Formula & Space group & System & Method & Remark & Result \\
\hline
MnFePt$_2$Ni$_4$ & P$\bar{4}$m2, #115 & 1/1 superlattice & r²SCAN & - & density of states within about 0.4 eV of the Fermi level 0.781 states/eV per atom; spin polarisation near the Fermi level -58.08 %; largest spin moment on one atom 3.778 μB \\
Ba$_2$AgAuIn & Pmmm, #47 & 1/1 superlattice & GGA-PBEsol & - & volume 29.6 Å³/atom \\
In$_2$AlPBi$_2$ & I$\bar{4}$m2, #119 & - & LDA & - & volume 30.8 Å³/atom \\
CrB4 & Pnnm & - & r2SCAN+rVV10 & doubtful: it includes the strain energy of another functional's geometry & energy of formation -0.27 eV/atom \\
MgAsP & C222, #21 & 2/2 superlattice & r²SCAN & - & bulk modulus 47 GPa \\
WV$_2$Re$_2$Al & Imm2, #44 & 1/1 superlattice & PBEsol+DMFT & - & largest lasting moment of a d shell in the paramagnet 0.137 μB; largest instantaneous moment of a d shell 1.791 μB; mass enhancement of the quasiparticles 1.119 \\
HfZr$_2$AlN & Cmcm, #63 & - & HSE06 & - & theoretical band gap 0.00 eV \\
Sc3BiSe2 & Immm & - & MGGAC & - & density of states within about 0.4 eV of the Fermi level 0.551 states/eV per atom \\